Simulation summary

Compound, Space group, Theory, Theoretical lowest direct bandgap [eV]
CdNp2O9Tl3, "P-3m1, no. 164", DFT-HSE06, 1.80